compound & symmetry & lab value & theory & remark & result \\
\hline
monoclinic Fe$_2$Y$_2$Si$_2$B & C2/m, No. 12 & - & r²SCAN & - & largest atomic moment 1.15 μB; magnetisation 0.00 T; size of the spin polarisation at Fermi level 0.00 %; lead of parallel spins over the best other order -29 meV per magnetic atom \\
orthorhombic MnCaO$_3$ & - & ordered moment 2.75 μB (orthorhombic perovskite, for Mn) & r²SCAN & - & largest atomic moment 2.41 μB; magnetisation 0.00 T; lead of parallel spins over the best other order -42 meV per magnetic atom \\
tetragonal CoTc$_8$ & I4/mmm, No. 139 & - & r²SCAN & - & largest atomic moment 1.57 μB; magnetisation 0.00 T; size of the spin polarisation at Fermi level 0.00 %; lead of parallel spins over the best other order -31 meV per magnetic atom \\
tetragonal Mg$_2$Dy$_5$ & I4/mmm, No. 139 & - & r²SCAN & 4f moments left out; the magnetic order is undecided & largest atomic moment 0.12 μB; magnetisation 0.00 T; size of the spin polarisation at Fermi level 0.00 %; lead of parallel spins over the best other order -2 meV per magnetic atom \\
TmTaSi & P4/nmm & - & r²SCAN & 4f moments left out & largest atomic moment 0.18 μB; magnetisation 0.12 T; size of the spin polarisation at Fermi level 25 % \\
rhombohedral VIn$_3$O$_6$ & R$\bar{3}$, No. 148 & - & r2SCAN+U & the magnetic order is undecided & largest atomic moment 1.57 μB; magnetisation 0.19 T; lead of parallel spins over the best other order 0.0 meV per magnetic atom \\
tetragonal Ni$_2$Sr$_3$O$_6$ & I4/mmm, No. 139 & - & r²SCAN & - & largest atomic moment 0.84 μB; magnetisation 0.00 T; size of the spin polarisation at Fermi level 0.00 %; lead of parallel spins over the best other order -5 meV per magnetic atom \\
triclinic V$_{10}$Ca$_3$O$_{25}$ & P1, No. 1 & - & r2SCAN+U & the magnetic order is undecided & largest atomic moment 0.69 μB; magnetisation 0.15 T; lead of parallel spins over the best other order 0.0 meV per magnetic atom \\
hexagonal NiMnAs & P$\bar{6}$2m, No. 189 & - & r²SCAN & - & largest atomic moment 3.79 μB; magnetisation 0.00 T; size of the spin polarisation at Fermi level 0.00 %; lead of parallel spins over the best other order -24 meV per magnetic atom \\
orthorhombic MnCrB$_2$ & Amm2, No. 38 & - & GGA-PBEsol & - & largest atomic moment 1.54 μB; magnetisation 0.00 T; size of the spin polarisation at Fermi level 0.00 %; lead of parallel spins over the best other order -37 meV per magnetic atom \\
orthorhombic Ni$_3$YBa$_2$O$_7$ & Pmmm, No. 47 & - & r²SCAN & - & largest atomic moment 1.31 μB; magnetisation 0.02 T; size of the spin polarisation at Fermi level 26 % \\
Li2Cu5Si4O14 & P-1 & - & r2SCAN+U & - & largest atomic moment 0.73 μB; magnetisation 0.00 T; lead of parallel spins over the best other order -6 meV per magnetic atom \\
rhombohedral Ga$_3$Co$_6$Mn$_6$Ge & R$\bar{3}$m, No. 166 & - & r²SCAN & the magnetic order is undecided & largest atomic moment 3.35 μB; magnetisation 0.72 T; size of the spin polarisation at Fermi level 40 %; lead of parallel spins over the best other order -86 meV per magnetic atom \\
MnRhAl2 & I4/mmm & - & r²SCAN & - & largest atomic moment 3.37 μB; magnetisation 0.00 T; size of the spin polarisation at Fermi level 0.00 %; lead of parallel spins over the best other order -121 meV per magnetic atom \\
CaV3O5 & Cmcm & - & r²SCAN & - & largest atomic moment 1.66 μB; magnetisation 0.00 T; lead of parallel spins over the best other order -123 meV per magnetic atom \\
Ti3Nb & Fm-3m & - & r²SCAN & - & largest atomic moment 1.13 μB; magnetisation 0.00 T; size of the spin polarisation at Fermi level 0.00 % \\